DFT results

Task: estimate the mBEEF result for the (100) facet of ordered Ge2.5Si1.5C [No. 44] (t_film = 7.2 Å).
Answer: electron work function 4.76 eV

Task: estimate the DFT-r2SCAN result for a (10-10) slab of Sc6MnAs2 (about 12 Å thick, orientation given in the ordered crystal's axes, with titanium in place of the outermost scandium).
Answer: electron work function 3.62 eV

Q: What does DFT-PBEsol give for the (10-10) facet of Fe7Co2 [No. 164] (t_film = 13.7 Å)?
A: The electron work function is 4.39 eV.

Q: What does DFT (LDA) give for the (10-10) facet of SrAu2AgZn2 [No. 164] (t_film = 3.9 Å)?
A: The electron work function is 4.66 eV.